Compound & Symmetry & System & Method & Volume per atom [Å3/atom] \\
\hline
triclinic NbAl$_{3}$O$_{6}$ & P$\bar{1}$, no. 2 & - & r2SCAN & 9.4 \\
hexagonal W$_{2}$TiCoS$_{6}$ & P$\bar{6}$m2, no. 187 & - & r2SCAN+rVV10 & 16.3 \\
trigonal AlNiGe$_{2}$ & P$\bar{3}$m1, no. 164 & - & r2SCAN & 17.3 \\
Sc2RhSb & Fm-3m & - & r2SCAN & 19.5 \\
tetragonal RuCoVSi & P4/nmm, no. 129 & - & r2SCAN & 12.1 \\
Tl4Ag2Hg5Te8 & P-1 & - & PBEsol & 30.0 \\
trigonal SnMg$_{2}$PBr$_{3}$ & P$\bar{3}$m1, no. 164 & - & r2SCAN+rVV10 & 25.0 \\
rhombohedral ZnRh$_{3}$MgY & R3m, no. 160 & - & r2SCAN & 16.7 \\
HfFe3Ag2As4 & P4/nmm & - & r2SCAN+rVV10 & 16.1 \\
monoclinic Mo$_{2}$Cu$_{2}$O$_{5}$ & C2/m, no. 12 & - & r2SCAN & 11.4 \\
Rh3O5(OH) & Pmn21 & - & r2SCAN & 9.5 \\
monoclinic SiTeO$_{5}$ & P2$_{1}$, no. 4 & - & r2SCAN+rVV10 & 12.9 \\
ZnPdV2O6 & C2/m & - & r2SCAN+U & 11.6 \\
trigonal IrCo$_{2}$O$_{6}$ & P$\bar{3}$1m, no. 162 & - & r2SCAN+rVV10 & 10.2 \\
cubic Al$_{2}$Au$_{2}$Zr & F$\bar{4}$3m, no. 216 & spin-paired calculation & r2SCAN & 17.5 \\
monoclinic ZrSe$_{4}$ & P2$_{1}$, no. 4 & - & r2SCAN+rVV10 & 24.5 \\
rhombohedral RhAl$_{3}$O$_{6}$ & R3, no. 146 & - & r2SCAN & 9.0 \\
monoclinic NiMgLaN$_{3}$ & C2/m, no. 12 & - & r2SCAN & 16.3 \\
orthorhombic ZnSrS$_{2}$ & Pnma, no. 62 & - & r2SCAN & 22.7 \\
rhombohedral CrFeS$_{3}$ & R3c, no. 161 & - & r2SCAN & 17.0 \\
trigonal PdCuTe$_{3}$ & P3m1, no. 156 & spin-paired calculation & r2SCAN+rVV10 & 25.4 \\
triclinic Rb$_{4}$NaGeO$_{3}$N$_{2}$H$_{3}$ & P$\bar{1}$, no. 2 & - & r2SCAN & 17.9 \\
orthorhombic Nb$_{2}$Ti$_{3}$Sb & Ama2, no. 40 & - & r2SCAN & 18.0 \\
monoclinic V$_{3}$Sb$_{2}$ & P2$_{1}$/m, no. 11 & spin-paired calculation & r2SCAN+rVV10 & 17.2 \\
CaCoCrWSe6 & P1 & - & r2SCAN & 22.1 \\
monoclinic Sn$_{3}$InSb & Cm, no. 8 & - & r2SCAN+rVV10 & 34.9 \\
tetragonal Zn$_{5}$Co$_{4}$ & I4/mmm, no. 139 & - & r2SCAN & 12.3 \\
monoclinic Nb$_{8}$C & P2$_{1}$/m, no. 11 & - & r2SCAN & 16.8 \\
La3TiO6 & P-1 & - & r2SCAN+U & 14.7 \\
monoclinic Be$_{2}$MgH$_{6}$ & C2/c, no. 15 & - & r2SCANh & 8.7 \\
triclinic YbSiBr$_{6}$ & P$\bar{1}$, no. 2 & - & r2SCAN+rVV10 & 35.4 \\
tetragonal Ni$_{4}$Co$_{3}$ & I4/mmm, no. 139 & - & r2SCAN & 10.6 \\